First-principles data

According to r2SCAN+rVV10, the band of the bend of OH bonded to Si (mixed with the Si-O stretch of OH bonded to Si; motion of the slab's own bonds; the lower in wavenumber of 2 such; 2 modes per cell) at the reacting site after the step Hf-O-H* + HfCl4 → Hf-O-HfCl3* + HCl (earlier: HfCl4 binds at O-H and loses Cl as HCl, then H2O replaces the grafted group's Cl with OH, releasing HCl (three times)) on α-cristobalite SiO2(101) with 4.9 single silanols per nm² (1.6 nm² cell) (remark: the product may have lower forms) has a portion of the band attributable to the stated motion of 65 %.